β-LiPb(110) surface (Pm-3m, #221), 14.9 Å film; PBEsol; density of states within about 0.2 eV of the Fermi level: 0.426 states/eV per atom